Computed values

Sc2MgGa2 in P4/mbm | r²SCAN | RMS Fermi speed: 0.38 ×10⁶ m/s | Allen–Dynes logarithmically averaged phonon energy: 18 meV | Allen–Dynes root-mean-square phonon frequency ω2: 20 meV | product λ⟨ω²⟩ of electron-phonon coupling strength and mean-square phonon energy: 160 meV² | phonon energy ħω where cumulative λ(ω) reaches λ/2: 18 meV | phonon cutoff energy: 34 meV